DFT results

SiO2 on Si(001) under 1.5% biaxial tension, Si atom (bonded to 3 O at 1.61 to 1.63 Å and 1 Si at 2.35 Å; 0.5 Å into the Si from the interface) in a stack by HSE (remark: one small model of the interface) → intrinsic-atomic-orbital (IAO) charge of Si (ground state) 1.45 e
4H-SiC with SiO2 films on its polar faces, Si atom (bonded to 3 C at 1.80 to 1.83 Å; 3.2 Å from the defect's centre; 1.1 Å into the 4H-SiC from the interface at the Si face (0001) of 4H-SiC) at interstitial C (charge +2; 1.4 Å into the amorphous SiO2 from the interface at the Si face (0001) of 4H-SiC) in a stack by HSE (remark: one small model of the interface; a bond of the stack has broken) → intrinsic-atomic-orbital (IAO) charge of Si (ground state) 1.14 e